Calculated properties

Q: What does PET-OMat-S (machine-learned potential) give for magnesium zinc tin arsenide (MgZnSn$_2$As$_4$) (Pc)?
A: The E$_f$ is -0.2 eV atom⁻¹.

Q: What does DFT (LDA) give for rubidium rhodium sulfide (RbRhS$_2$) (P$\bar{3}$m1) (remark: doubtful: it includes the strain energy of another functional's geometry)?
A: The E$_f$ is -0.9 eV atom⁻¹.

Task: estimate the hybrid DFT (HSE06) result for rubidium gallium hydride (Rb$_2$GaH$_5$) (I4mm).
Answer: E$_f$ -0.1 eV atom⁻¹

Task: estimate the r²SCAN+D4 result for barium selenide (Ba$_2$Se$_3$) (Cmc2$_1$).
Answer: E$_f$ -1.8 eV atom⁻¹

Q: What does TM give for strontium nickel arsenide (SrNi$_2$As$_2$) (P$\bar{3}$m1)?
A: The E$_f$ is -0.5 eV atom⁻¹.

Q: What does hybrid DFT (HSE06) give for copper tantalum oxide (CuTaO$_3$) (C2/m)?
A: The E$_f$ is -2.2 eV atom⁻¹.

Task: estimate the hybrid DFT (HSE06) result for NaBaAgVSe4 (I-4).
Answer: E$_f$ -1.2 eV atom⁻¹

Task: estimate the DFT-PBEsol result for nickel zinc silicide (Ni$_3$ZnSi$_2$) (P6/mmm).
Answer: E$_f$ -0.5 eV atom⁻¹

Task: estimate the DFT (LDA) result for Mg3Au2Cu (Cmmm) (remark: doubtful: it includes the strain energy of another functional's geometry).
Answer: E$_f$ -0.5 eV atom⁻¹

Task: estimate the DFT (LDA) result for lithium sodium bismuth chloride (LiNa$_2$BiCl$_6$) (R3) (remark: doubtful: it includes the strain energy of another functional's geometry).
Answer: E$_f$ -1.6 eV atom⁻¹

Q: What does DFT (r2SCAN) give for iron bismuth oxide (Fe$_2$Bi$_2$O$_7$) (C2/m) (remark: doubtful)?
A: The E$_f$ is -1.1 eV atom⁻¹.

Task: estimate the PET-MAD-S 1.6 (machine-learned potential) result for Ge8SSe3Te4 (R-3m).
Answer: E$_f$ -0.1 eV atom⁻¹

Q: What does hybrid DFT (HSE06) give for magnesium tin selenide (MgSn$_4$Se$_5$) (C2/m)?
A: The E$_f$ is -0.6 eV atom⁻¹.

Q: What does optB88-vdW give for SnZrS$_3$Te (P3m1)?
A: The E$_f$ is -0.9 eV atom⁻¹.

Task: estimate the DFT-PBEsol result for RhCsKRbH$_6$ (P3m1).
Answer: E$_f$ -0.3 eV atom⁻¹

Task: estimate the rVV10 result for Ga2AlB2Sb5 (R3m).
Answer: E$_f$ 0.2 eV atom⁻¹

Q: What does hybrid DFT (HSE06) give for Sc3InO (Pm-3m) (remark: doubtful: it includes the strain energy of another functional's geometry)?
A: The E$_f$ is -1.5 eV atom⁻¹.

Q: What does r²SCAN+SOC give for niobium tantalum vanadium carbide (Nb$_2$TaVC$_4$) (R$\bar{3}$m)?
A: The E$_f$ is -0.6 eV atom⁻¹.

Task: estimate the DFT (r2SCAN) result for SnCaK$_4$Se$_2$Te$_2$ (Pm).
Answer: E$_f$ -1.2 eV atom⁻¹

Q: What does RPA@r²SCAN give for VWP2 (P-3m1)?
A: The E$_f$ is -0.6 eV atom⁻¹.

Q: What does DFT (r2SCAN) give for LaZnAl$_3$ intermetallic (I$\bar{4}$m2)?
A: The E$_f$ is -0.4 eV atom⁻¹.

Q: What does optB86b-vdW give for PbSn$_5$S$_2$Se$_4$ (C2/m) (remark: doubtful: it includes the strain energy of another functional's geometry)?
A: The E$_f$ is -0.5 eV atom⁻¹.

Q: What does hybrid DFT (HSE06) give for zinc selenogallate (P$\bar{4}$2m)?
A: The E$_f$ is -0.8 eV atom⁻¹.

Task: estimate the DFT (r2SCAN) result for titanium orthosilicate (Cmmm).
Answer: E$_f$ -3.1 eV atom⁻¹